First-principles data

ZrTiNb4Cd2 (P-4m2) (1 + 1 superlattice) was studied in SevenNet-l3i5 (machine-learned potential), where its θ<sub>D</sub> from elastic constants equals 217.2 K. Within PET-OMat-S (machine-learned potential), Zn<sub>2</sub>CrWN<sub>4</sub> (No. 156) (1/1 superlattice) is found to have a θ<sub>D</sub> from elastic constants of 532.2 K. LaBrClI (No. 2) (2/2 superlattice) was studied in PBEsol, where its θ<sub>D</sub> from elastic constants equals 185.8 K. FeCoC (No. 10) (1/1 superlattice) was studied in PET-OMat-S (machine-learned potential), where its θ<sub>D</sub> from elastic constants equals 568.2 K. Cd<sub>2</sub>C<sub>3</sub> (No. 12) was studied in PET-OMat-S (machine-learned potential) (remark: doubtful), where its θ<sub>D</sub> from elastic constants equals 280.9 K. Within PBEsol, Ni<sub>4</sub>In<sub>3</sub>Sn<sub>3</sub> (No. 13) (2/2 superlattice) is found to have a θ<sub>D</sub> from elastic constants of 265.4 K. Within PBEsol, Ti<sub>4</sub>NiPt (No. 129) (2/2 superlattice) is found to have a θ<sub>D</sub> from elastic constants of 390.6 K. Within MACE-MPA-0 (machine-learned potential), GdLuO<sub>3</sub> (No. 156) (1/1 superlattice) is found to have a θ<sub>D</sub> from elastic constants of 280.0 K. YLuNb<sub>2</sub>O<sub>8</sub> (No. 5) (1/1 superlattice) was studied in MACE-MPA-0+D3(BJ) (machine-learned potential), where its θ<sub>D</sub> from elastic constants equals 463.3 K. Within PET-OMat-S (machine-learned potential), ScAlTe<sub>2</sub> (No. 187) (2/2 superlattice) is found to have a θ<sub>D</sub> from elastic constants of 252.6 K. Within PET-OMAD-S (machine-learned potential), BaSrCd2Bi2H2 (P4mm) (1 + 1 superlattice) is found to have a θ<sub>D</sub> from elastic constants of 186.6 K. AgGa<sub>3</sub>AsPSe<sub>2</sub> (No. 25) (1/1 superlattice) was studied in PET-MAD-S 1.6 (machine-learned potential), where its θ<sub>D</sub> from elastic constants equals 267.5 K. CuInSeS (Pmm2) (1 + 1 superlattice) was studied in PBEsol, where its θ<sub>D</sub> from elastic constants equals 252.1 K. ordered Nb<sub>3</sub>Te<sub>0.5</sub>S<sub>0.5</sub> (No. 200) (1/1 superlattice) was studied in PET-OMAD-S (machine-learned potential), where its θ<sub>D</sub> from elastic constants equals 368.8 K. TiNbCoNiCu<sub>2</sub> (No. 156) (1/1 superlattice) was studied in MACE-MPA-0 (machine-learned potential), where its θ<sub>D</sub> from elastic constants equals 322.2 K. Within PET-OMAD-S (machine-learned potential), Ta3Nb3GaPt (R3) (1 + 1 superlattice) is found to have a θ<sub>D</sub> from elastic constants of 306.4 K. ordered Ta<sub>0.5</sub>Nb<sub>0.5</sub>Co<sub>2</sub> (No. 216) (1/1 superlattice) was studied in SevenNet-0 (machine-learned potential), where its θ<sub>D</sub> from elastic constants equals 320.7 K. LaCoInGaBi (No. 47) (1/1 superlattice) was studied in HSE06, where its θ<sub>D</sub> from elastic constants equals 223.1 K. Within SevenNet-0 (machine-learned potential), Hf<sub>2</sub>Zr<sub>2</sub>C<sub>3</sub>S (No. 65) (1/1 superlattice) is found to have a θ<sub>D</sub> from elastic constants of 508.4 K. Within PBEsol, ordered Zr<sub>2</sub>Si<sub>0.5</sub>Ge<sub>0.5</sub> (No. 125) (1/1 superlattice) is found to have a θ<sub>D</sub> from elastic constants of 449.9 K. Pd6AlIn (Fm-3m) (1 + 1 superlattice) was studied in PBEsol, where its θ<sub>D</sub> from elastic constants equals 302.9 K. Within MACE-MPA-0 (machine-learned potential), TaTiCo<sub>2</sub>Pt<sub>2</sub>Al<sub>2</sub> (No. 25) (1/1 superlattice) is found to have a θ<sub>D</sub> from elastic constants of 332.6 K. Fe<sub>3</sub>CoPt<sub>2</sub> (No. 10) was studied in PET-OMat-S (machine-learned potential), where its θ<sub>D</sub> from elastic constants equals 337.6 K. Ti6HfAl (P-6m2) (1 + 1 superlattice) was studied in PET-OMAD-S (machine-learned potential), where its θ<sub>D</sub> from elastic constants equals 349.1 K.